Compound	Space group	System	Functional	Remark	Result
hafnium germanate	P4/nbm, no. 125	-	SevenNet-0 (machine-learned potential)	-	energy of formation -2.61 eV per atom
PtNi₂B	Cmcm, no. 63	neutral oxygen interstitial defect, 24-atom cell, from the pure elements	DFT (PBEsol)	-	defect formation energy 0.70 eV
CuMgP2O7	C2/c	-	hybrid DFT (HSE06)	-	largest spin moment on one atom 0.805 μB
LiBa₄Ru₃O₁₂	Im3̄m, no. 229	-	DFT-LDA	not the ground state	density of states within about 0.4 eV of the Fermi level 0.712 states/eV per atom; largest spin moment on one atom 0.001 μB